Computed values

## α-cristobalite SiO2(101) with 4.9 single silanols per nm², reaction O-SiMe3* + WF6 → O-WF5* + SiMe3F (inhibitor's displacement; following O-H* + SiMe3(NMe2) → O-SiMe3* + HNMe2; the grafted Si is bonded to one O of the surface), 1.63 nm² cell
transition-state theory on rev-vdW-DF2//r²SCAN+rVV10 results
remark: not checked against measurements; a higher saddle may lie on the way
lg(k/s⁻¹), adsorbed state → TS, at 300 °C: -7.7
lg(k/s⁻¹), adsorbed state → TS, at 400 °C: -5.2

## β-Si3N4(0001) with 6.0 NH2 and 6.0 NH per nm², reaction N-H* + SiH3(NSi2H6) → N-SiH2(NSi2H6)* + H2 (first ligand exchange), 1.50 nm² cell
transition-state theory on ωB97M-V//r²SCAN+rVV10 with a CCSD(T) cluster correction results
remark: r2SCAN+rVV10 missed its lab check on barriers
lg(k/s⁻¹), adsorbed state → TS, at 300 °C: -1.1
lg(k/s⁻¹), adsorbed state → TS, at 400 °C: 0.6

## ZrF4(100) in the β phase, ligand transfer F* + SiCl(CH3)3 → Cl* + SiF(CH3)3, which hands Cl to a top Zr atom (originally bonded to 6 F), in-plane supercell area: 1.54 nm2
transition-state theory on r²SCAN+rVV10 results
remark: this method missed its lab check on barriers; a lower path may exist
log10 of the rate coefficient in s⁻¹ for crossing the activation barrier from the adsorbed state, 150 °C: 0.8
log10 of the rate coefficient in s⁻¹ for crossing the activation barrier from the adsorbed state, 250 °C: 3.0
log10 of the rate coefficient in s⁻¹ for crossing the activation barrier from the adsorbed state, 350 °C: 4.6

## otherwise Cl-covered Si(001)-2×1, reaction Br* + H* → HBr(g) (recombinative desorption) at the two atoms of one dimer (Si-Br and Si-H), 2.36 nm² cell
transition-state theory on rev-vdW-DF2//r²SCAN+rVV10 results
remark: r2SCAN+rVV10 missed its lab check on barriers; the products lie above the transition state; the saddle may be that of another motion
log10 of the barrier-crossing rate constant (k in s⁻¹) at 400 °C: -3.3
log10 of the barrier-crossing rate constant (k in s⁻¹) at 600 °C: 0.6
log10 of the barrier-crossing rate constant (k in s⁻¹) at 800 °C: 3.1
log10 of the barrier-crossing rate constant (k in s⁻¹) at 1000 °C: 4.9

## clean (111) surface of Ir, reaction OH* → O* + H* (ligand's decomposition on a metal; following H2O → OH* + H), 1.02 nm² simulation cell
transition-state theory on rev-vdW-DF2//r²SCAN+rVV10 results
log10(k/s⁻¹) at 100 °C: 2.7
log10(k/s⁻¹) at 200 °C: 4.9
log10(k/s⁻¹) at 300 °C: 6.3
log10(k/s⁻¹) at 400 °C: 7.3

## H-passivated Si0.5Ge0.5(001)-2×1, except at the reaction site, reaction SiH2Cl2(g) → SiH2Cl* + Cl* (dissociative adsorption) at the two atoms of one dimer (bare Si and bare Si), 2.46 nm² simulation cell
transition-state theory on ωB97M-V//r²SCAN+rVV10 results
remark: r2SCAN+rVV10 missed its lab check on barriers; one random arrangement of the alloy
lg(k/s⁻¹), adsorbed state → TS, at 800 °C: 11.1
lg(k/s⁻¹), adsorbed state → TS, at 1000 °C: 11.2

## hydroxylated (-111) surface of monoclinic ZrO2, bearing 4.5 bridging OH groups per square nanometre, reaction O-H* + Zr(NEtMe)4 → O-Zr(NEtMe)3* + HNEtMe (first ligand exchange), 1.33 nm² simulation cell
transition-state theory on HSE06-D3(BJ)//r²SCAN+rVV10 results
remark: r2SCAN+rVV10 missed its lab check on barriers; crowded by its periodic images
lg(k/s⁻¹), adsorbed state → TS, at 100 °C: 8.5
lg(k/s⁻¹), adsorbed state → TS, at 200 °C: 9.5
lg(k/s⁻¹), adsorbed state → TS, at 300 °C: 10.1
lg(k/s⁻¹), adsorbed state → TS, at 400 °C: 10.6

## Ru(0001) with a terrace F coverage of 1.0 nm⁻², etch step *RuF + *F → RuF2(g) (the Ru is an adatom, and takes F from the terrace), in-plane supercell area: 1.01 nm2
transition-state theory on r²SCAN+rVV10 results
remark: not checked against measurements; a higher saddle may lie on the way; the products lie above the transition state
log10(k/s⁻¹) for barrier crossing at 25 °C: 3.4
log10(k/s⁻¹) for barrier crossing at 250 °C: 7.3
log10(k/s⁻¹) for barrier crossing at 600 °C: 9.4

## H/GaN(0001), reaction H* + H* → H2(g) (recombinative desorption) at two neighbouring top atoms (In-H and Ga-H), H-covered to 0.75 monolayer, 1.05 nm² periodic surface cell
transition-state theory on HSE06-D3(BJ)//r²SCAN+rVV10 results
remark: r2SCAN+rVV10 missed its lab check on barriers; the products lie above the transition state
log10(k/s⁻¹) at 700 °C: 4.9
log10(k/s⁻¹) at 900 °C: 6.3
log10(k/s⁻¹) at 1100 °C: 7.3

## AlN(0001) surface with spectator H adatoms away from the reaction site, reaction Mg(C5H5)2(g) + NH2* → NH(MgC5H5)* + C5H6(g) (exchange with a surface group; the two bonds swap partners) at a surface Al atom, 0.75 ML H coverage, H on an adjacent Al, 1.00 nm² surface cell
transition-state theory on rev-vdW-DF2//r²SCAN+rVV10 results
remark: not checked against measurements; the surface rearranged as it relaxed
log10[k(1100 °C)/s⁻¹], starting from an intermediate: 7.5
log10[k(1350 °C)/s⁻¹], starting from an intermediate: 8.4
log10[k(1600 °C)/s⁻¹], starting from an intermediate: 9.1

## bare α-Al2O3(0001), etch step *OH + *OH → *O + H2O(g) (H2O forming from OH and a neighbouring OH; once the site has reacted with 2 HCl), 1.37 nm² cell
transition-state theory on ωB97M-V//r²SCAN+rVV10 results
remark: not checked against measurements; the initial surface may have a lower form; the products lie above the transition state
log10(k/s⁻¹) for barrier crossing at 25 °C: -12.4
log10(k/s⁻¹) for barrier crossing at 250 °C: -1.1
log10(k/s⁻¹) for barrier crossing at 600 °C: 4.8

## clean GaN(10-10) surface, etch step *NH2 + *NH → *N + NH3(g) (NH3 forming from NH2 and a neighbouring NH; once the site has reacted with 3 HF), lateral cell size: 0.99 nm²
transition-state theory on RPBE//r²SCAN+rVV10 results
remark: not checked against measurements; the initial surface may have a lower form; the products lie above the transition state
log10 of the barrier-crossing rate constant in s⁻¹ at 25 °C: -32.1
log10 of the barrier-crossing rate constant in s⁻¹ at 250 °C: -12.3
log10 of the barrier-crossing rate constant in s⁻¹ at 600 °C: -1.7

## clean strained Si(001)-(2×1), ε∥ = −1.5%, reaction Sn (second layer) + Si (top layer) → Sn (top layer) + Si (second layer) (direct exchange between the top two layers; the two bonded atoms swap places directly, with no adatom or vacancy to help), 2.29 nm² simulation cell
transition-state theory on rev-vdW-DF2//r²SCAN+rVV10 results
remark: not checked against measurements; a bare dimer is flat rather than buckled in some state; a spin crossing wasn't calculated; a structure isn't fully relaxed; its electronic state is in doubt
log10(k/s⁻¹) at 400 °C: 8.5
log10(k/s⁻¹) at 600 °C: 9.6
log10(k/s⁻¹) at 800 °C: 10.3
log10(k/s⁻¹) at 1000 °C: 10.8

## clean InP(110), reaction Be (adatom) + In (top layer) → Be (top layer) + In (adatom) (an adatom's exchange into the top layer), 1.47 nm² cell
transition-state theory on RPBE//r²SCAN+rVV10 results
remark: not checked against measurements
log10(k/s⁻¹) at 400 °C: 10.7
log10(k/s⁻¹) at 550 °C: 11.1
log10(k/s⁻¹) at 700 °C: 11.3

## clean Ge(001)-2×1, reaction Sn (second layer) + Ge (top layer) → Sn (top layer) + Ge (second layer) (direct exchange between the top two layers; the two bonded atoms swap places directly, with no adatom or vacancy to help), 2.56 nm² cell
transition-state theory on RPBE//r²SCAN+rVV10 results
remark: not checked against measurements; a bare dimer is flat rather than buckled in some state; a structure isn't fully relaxed; its electronic state is in doubt
log10(k/s⁻¹) at 300 °C: 4.9
log10(k/s⁻¹) at 400 °C: 6.2
log10(k/s⁻¹) at 500 °C: 7.1

## hydroxylated rutile-SnO2(110) carrying 4.7 terminal OH nm⁻² and 4.7 bridging OH nm⁻², reaction O-H* + ZnCl2 → O-ZnCl* + HCl (first ligand exchange), 1.29 nm² simulation cell
transition-state theory on HSE06-D3(BJ)//r²SCAN+rVV10 results
remark: r2SCAN+rVV10 missed its lab check on barriers; a higher saddle may lie on the way; sensitive to the slab's thickness; the products lie above the transition state
lg(k/s⁻¹), adsorbed state → TS, at 100 °C: -2.9
lg(k/s⁻¹), adsorbed state → TS, at 200 °C: 0.3
lg(k/s⁻¹), adsorbed state → TS, at 300 °C: 2.4
lg(k/s⁻¹), adsorbed state → TS, at 400 °C: 3.9